Computed values

α-cristobalite SiO2(101) surface with 4.9 single silanols/nm², etch step (*O)3Si(OCH3) + HF(g) + H2O(g) → (*O)3SiF + CH3OH(g) + H2O(g) (HF replacing OCH3, with H2O as the proton's relay), 1.63 nm² surface cell; RPBE//r2SCAN+rVV10 (remark: not checked against measurements); total adsorption energy of the two co-adsorbed reactants (negative for exothermic adsorption): -0.86 eV; relative energy of the separated products (separated reactants = 0): -0.45 eV; reaction energy ΔE at the most favourable site found (isolated reactants to isolated products): -0.52 eV; reaction energy from separated reactants to adsorbed products: -0.76 eV; total desorption energy of the two gaseous products: 0.31 eV